Q: What does HSE06-D3(BJ)//r2SCAN+rVV10 give for the reaction Cl* + H* → HCl(g) (recombinative desorption) at neighbouring atoms of two dimers in one row (Ge-Cl and Ge-H) on otherwise clean Si0.75Ge0.25(001)-2×1, strained to the lattice of Si (−1.0%) (2.36 nm² cell) (remark: not checked against measurements; one random arrangement of the alloy)?
A: The reaction energy (to the separated products) is 1.68 eV, the reaction energy (to the adsorbed products, before desorption) is 1.21 eV and the desorption energy of the gaseous product is 0.47 eV.

Q: What does r2SCAN+rVV10 give for w-AlN with 12.5% of the cation sites occupied by Mg and 12.5% by Zr (dopants filling adjacent c-planes in sequence) (fully relaxed Al$_{36}$Mg$_6$Zr$_6$N$_{48}$ supercell)?
A: The mean Born effective charge of Mg (perpendicular to c) is 1.95 e, the mean Born effective charge of Mg (along c) is 1.65 e, the mean Born effective charge of Al (perpendicular to c) is 2.55 e, the mean Born effective charge of Al (along c) is 2.83 e, the mean Born effective charge of Zr (perpendicular to c) is 3.98 e and the mean Born effective charge of Zr (along c) is 3.36 e.

Q: What does HSE give for an O vacancy with added 2 H near the interface of amorphous HfO2 on amorphous InGa3Zn2O8 (2.0 Å into the amorphous HfO2 from interface 1) (remark: one site in one model; includes a wider rearrangement of the stack; a lower structure may be missing; the passivant doesn't stay bonded at the defect; not checked against measurements)?
A: The passivation reaction energy (negative if exothermic) exchanging atoms with H2 molecules (Fermi level at mid-gap of amorphous InGa3Zn2O8) is -3.85 eV.

Q: What does harmonic transition-state theory on rev-vdW-DF2 give for MoBr$_3$(a) → MoBr$_2$(a) + Br(a) on the Mo(110) facet (remark: this method missed its lab check on barriers; no saddle, as the path falls straight to the products; a reactant or product has no intact minimum; further bonds break past the saddle)?
A: The log10 of the backward rate constant in s⁻¹ (300 °C, per site at unit coverages) is 8.0.

Q: What does harmonic transition-state theory on optB88-vdW//rev-vdW-DF2 give for the reaction NbH3Cp2* → NbH2Cp2* + H* on Si-terminated NbSi2(10-12) (remark: the same calculation in rev-vdW-DF2 missed its lab check on barriers; the surface itself rearranges)?
A: The log10 of the forward rate constant in s⁻¹ (200 °C) is 8.8, the log10 of the forward rate constant in s⁻¹ (300 °C) is 9.4, the log10 of the forward rate constant in s⁻¹ (400 °C) is 9.9, the log10 of the backward rate constant in s⁻¹ (300 °C, per site at unit coverages) is 0.8 and the log10 of the reaction probability per collision from the gas (300 °C) is 0.0.

Task: estimate the r2SCAN+rVV10 result for AlCl₃ on α-cristobalite SiO₂(101) with 4.9 NH₂/nm² (molecularly adsorbed at 0.61 per nm²) (remark: the surface is metastable, as it has a lower form).
Answer: deformation energy of the surface 0.47 eV, deformation energy of the adsorbate 0.52 eV, interaction energy of the deformed adsorbate and surface -3.32 eV, nonlocal dispersion term of the adsorption energy -0.27 eV, zero-point energy change on adsorption 0.03 eV and highest harmonic wavenumber of the adsorbate 540 cm-1

Task: estimate the HSE result for a Si-on-N antisite defect neighboring a N monovacancy (SiN–VN) in beta-Si$_3$N$_4$ (on N bonded to 3 Si at 1.74 Å on average and N bonded to 3 Si at 1.74 Å on average, magnetization 1 μB per cell at charge -1 and 0 μB per cell at charge -2) (remark: one charge is never the lowest (negative U)).
Answer: transition level above valence band (-1/-2) 3.60 eV and transition level below conduction band (-1/-2) 2.17 eV

Task: estimate the BEEF-vdW on rescaled rev-vdW-DF2 geometries result for F-doped stepped Ru(10-15) (one dopant atom on the Ru site 3.9 Å below the surface) (remark: the same calculation in rev-vdW-DF2 missed its lab check on pure metals).
Answer: substitution energy (F taken from gaseous HF minus ½ H2, Ru returned to solid Ru) 4.34 eV

Task: estimate the r2SCAN + a Boltzmann size-effect model result for C49 HfSi$_2$ ((001) single crystal, in-plane transport perpendicular to [100], fully diffuse surface scattering (p = 0)) (remark: not checked against measurements; its bulk resistivity comes from a calculation that missed its lab check).
Answer: thin-film resistivity at 295 K (5 nm thick) 82.2 μΩ cm, thin-film resistivity at 295 K (10 nm thick) 60.9 μΩ cm and thin-film resistivity at 295 K (20 nm thick) 48.7 μΩ cm

Task: estimate the r2SCAN ΔSCF on r2SCAN+rVV10 geometries result for an N atom (in N2, which has no bond to the surface; bonded to N; one of 2 alike) of reacted N2O (split into N2 (with no bond to the surface) and O (on Ge)) on clean Ge(100)-p(2×2) with buckled dimers (adsorption density 0.78 nm⁻²) (remark: not checked against measurements; other products may be lower; less sure, as electrons probably drifted into a level that the hole pulls down; a charge-transfer final state, so the main line may lie higher).
Answer: core-level N 1s binding-energy shift (relative to N bonded to N in gaseous N2O) -2.90 eV and final-state (screening) part of the N 1s shift (relative to N bonded to N in gaseous N2O) -3.48 eV

Q: What does r²SCAN give for an O atom (bonded to 1 In and 2 Ga; to 2 In and 1 Ga without the defect; 2.38 Å from the defect) at an O vacancy (charge +2; the missing O was bonded to 1 In and 2 Ga; nearest metals Ga at 1.6 Å, Ga at 2.1 Å, In at 2.3 Å, In at 3.3 Å and Zn at 3.6 Å) in a-InGaZnO$_4$ (cooling rate 270 K/ps) (remark: not checked against measurements; a learned potential made the glass; includes a lasting rearrangement of the glass; without the cell's charged background, about 0.2 eV higher per unit of positive charge; with the core hole its sign may differ)?
A: The initial-state O 1s binding-energy shift (relative to its element's mean in the defect-free film) is 0.87 eV and the initial-state O 1s binding-energy shift (relative to the same atom without the defect) is 0.81 eV.

Task: estimate the RPBE//rev-vdW-DF2 result for the dissociation of Al(N(CH₃)₂)Cl₂* into AlCl₂* and N(CH₃)₂* on Al-terminated γ-TiAl(110).
Answer: activation barrier from the adsorbed reactant 0.88 eV and energy of the transition state relative to the gas-phase reactant -0.46 eV

Q: What does r²SCAN give for the CoSi$_2$(111)/3C-SiC(111) coincidence interface (Si/Si termination) containing interstitial N (1 solute per 1.10 nm², 9:13 surface unit cell match, twist angle 13.9°, SiC strain 1.5% and 1.5%) (remark: not checked against measurements; an idealized interface, with no sites tried inside the SiC)?
A: The free-surface segregation energy from an interstitial site in bulk CoSi2 (negative if bound) (solute on the CoSi2 fracture surface) is -1.34 eV.

Task: estimate the HSE06 ΔSCF on r2SCAN geometries result for a Zn atom (with a share of the trapped electrons; neighbours O at 1.96, 2.02 and 2.09 Å; nearest metal Zn at 2.55 Å; 1.59 Å from the defect) at an O vacancy (charge 0; the missing O was bonded to 1 Ga and 3 Zn; nearest metals Zn at 1.5 Å, Zn at 1.6 Å, Zn at 1.6 Å, Ga at 2.7 Å and In at 3.5 Å) in a-In–Ga–Zn–O with cation ratio In:Ga:Zn = 1:2:1 (remark: not checked against measurements; a learned potential made the glass).
Answer: core-level Zn 2p binding-energy shift (relative to its element's mean in the defect-free film) -0.26 eV

Q: What does HSE06 on r2SCAN+rVV10 geometries give for 3L-MoSe$_2$ in the AbA-BcB-AbA configuration (site order bottom to top, uppercase = anion, E$_{ext}$ = D/ε0 along +z (up), fixed ions) (remark: not checked against measurements)?
A: The calculated band gap at -2 V/nm is 1.394 eV, the calculated band gap at 0 V/nm is 1.625 eV and the calculated band gap at 2 V/nm is 1.394 eV.

Task: estimate the HSE06 ΔSCF on r2SCAN+rVV10 geometries result for a Cl atom (in Cl4Ta; bonded to Ta, and to Si of the surface) of reacted TaCl5 (split into Cl4Ta (on Si) and Cl (on Si)) on clean Si(100)-p(2×2) with buckled dimers (adsorption density 0.85 nm⁻²) (remark: not checked against measurements; other products may be lower).
Answer: core-level Cl 2p3/2 binding-energy shift (relative to Cl bonded to Ta in gaseous TaCl5, the mean over its unlike such atoms) -1.35 eV

Q: What does HSE06 on r2SCAN+rVV10 geometries give for wurtzite Al0.67Sc0.33N with B on 2.08% of the cation sites (stress-free, one quasi-random Al31Sc16BN48 cell, uniform polarization reversal through the layered hexagonal structure) (remark: not checked against measurements)?
A: The switching barrier is 94.2 meV per formula unit.

Q: What does r2SCAN-D4//PBE0-D3(BJ) give for the gas-phase reaction SiH3N(C(CH3)(NCH3))(CH3) → SiH3N(C(CH3)(N))(CH3) + CH3 (remark: not checked against measurements)?
A: The reaction enthalpy at 298 K is 297.9 kJ/mol.

Task: estimate the r2SCAN-D4//ωB97X-D3(BJ) result for the gas-phase dissociation Rh(C5Me5)(CO) → Rh(C5Me5) + CO (remark: not checked against measurements; a ground state's spin is unsure).
Answer: bond dissociation energy at 0 K 2.50 eV

Task: estimate the PBEsol on r2SCAN geometries result for Ag diffusion by exchange with a vacancy in hexagonal TaSi$_2$ (P6$_2$22) (at a Ta lattice site with a paired Ta vacancy, rich limits bounded by the pure elements or by spontaneously forming vacancies, no competing compounds included) (remark: the same calculation in r2SCAN missed its lab check; an upper bound; a lower path may be missing; diffusion in real samples may be far faster).
Answer: activation energy of diffusion with equilibrium vacancies (Ta-rich) 8.69 eV and activation energy of diffusion with equilibrium vacancies (Si-rich) 6.94 eV

Q: What does DD-RSH-CAM give for Ag on Ga's site in CuAu-ordered GaAlAs2 (P-4m2) (an ordered alloy)?
A: The distance from the Ag atom to its nearest neighbour, As (charge -2) is 2.54 Å and the displacement of the Ag atom from the lattice site (charge -2) is 0.03 Å.

Q: What does HSE06-D3(BJ)//r2SCAN+rVV10 give for the etch step CHF3(g) → CHF2 (on 1 Mg and 1 O) + F (on 1 Mg) (CHF3 breaking its C-F bond) on adsorbate-free MgO(100) (lateral cell size: 1.41 nm²) (remark: not checked against measurements)?
A: The activation barrier (from the adsorbed state) is 2.78 eV, the transition-state energy (relative to the separated reactants) is 2.46 eV, the reverse barrier is 2.64 eV and the overall barrier (largest rise from any state to a later one) is 2.78 eV.

Task: estimate the ωB97M(2)//PBE0-D3(BJ) result for gaseous RuOF4 (10 Pa in N$_2$ carrier gas at 100 Pa) (remark: not checked against measurements).
Answer: log10 of the equilibrium fraction of formula units that are monomers (100 °C) 0.0, log10 of the equilibrium fraction of formula units that are monomers (200 °C) 0.0, log10 of the equilibrium fraction of formula units that are monomers (300 °C) 0.0 and log10 of the equilibrium fraction of formula units that are monomers (400 °C) 0.0

Q: What does RPBE//rev-vdW-DF2 give for CHCNH$_2$(a) → CCNH$_2$(a) + H(a) on the Co(0001) facet (remark: not checked against measurements)?
A: The reaction energy (each species adsorbed separately) is 0.32 eV.